DFT results

Formula, Case, Functional, Theoretical E_gap [eV]
cubic potassium manganese fluoride, no spin, PBEsol, 0.00